{"formula": "rhombohedral Rb4NpPu3Te8", "sg": "R-3m", "xc": "r2SCAN+rVV10", "site moments (Np) [μB]": 3.83, "site moments (Pu) [μB]": 5.00}
{"formula": "orthorhombic Zr6RhCu5", "sg": "Cmmm", "xc": "DFT (r2SCAN)", "site moments (Rh) [μB]": -0.09}
{"formula": "NaCoMnCl6", "sg": "C2/c", "xc": "r2SCAN+U", "site moments (Mn) [μB]": 3.81}
{"formula": "CrZrSe3", "sg": "R-3", "xc": "DFT (r2SCAN)", "site moments (Cr) [μB]": 3.33, "site moments (Zr) [μB]": 0.30, "site moments (Se) [μB]": -0.07}
{"formula": "trigonal SrInUBr6", "sg": "P-31c", "xc": "r2SCAN+U", "site moments (U) [μB]": 2.79}
{"formula": "NpO2(IO3)2", "sg": "P21/c", "xc": "r2SCAN+rVV10", "site moments (Np) [μB]": 0.79}
{"formula": "Na2Pb3PaSe6", "sg": "C2/m", "xc": "r2SCAN+rVV10", "site moments (Pa) [μB]": 0.99}
{"formula": "tetragonal Y2NiRh3Ge4", "sg": "P-4m2", "xc": "DFT (r2SCAN)", "site moments (Ni) [μB]": 0.52}
{"formula": "Sc10Ge3Te3", "sg": "P-62m", "xc": "DFT (r2SCAN)", "site moments (Ge) [μB]": -0.04}
{"formula": "tetragonal SrLa5In4", "sg": "P4/mmm", "xc": "DFT (r2SCAN)", "site moments (Sr) [μB]": 0.14}
{"formula": "Ca3Cu2V3O12", "sg": "I41/acd", "xc": "r2SCAN+U", "site moments (Cu) [μB]": 0.43}
{"formula": "tetragonal Co4NiPt4", "sg": "I4/mmm", "xc": "DFT (r2SCAN)", "site moments (Co) [μB]": 2.13, "site moments (Ni) [μB]": 0.87, "site moments (Pt) [μB]": 0.37}
{"formula": "InTiSe2", "sg": "P-6m2", "xc": "DFT (r2SCAN)", "site moments (Ti) [μB]": 0.71, "site moments (Se) [μB]": -0.04}
{"formula": "monoclinic Co5Ir", "sg": "C2/m", "xc": "DFT (r2SCAN)", "site moments (Ir) [μB]": 0.80}
{"formula": "GdMnB4", "sg": "Pbam", "xc": "DFT (r2SCAN)", "site moments (Gd) [μB]": 6.99, "site moments (Mn) [μB]": -2.10}
{"formula": "monoclinic Sr8NiAg2", "sg": "C2/m", "xc": "r2SCAN+rVV10", "site moments (Ni) [μB]": 0.08}